Calculated properties

At the r²SCAN level, TiNbS3 [R-3] shows an enthalpy of formation of -1.39 eV/atom.